| crystal | space group | method | volume [Å³/atom] |
|---|---|---|---|
| MnTi2GeO6 | R-3, No. 148 | r²SCAN+U | 13 |
| KIn5S8 | C2/m | r2SCAN | 24 |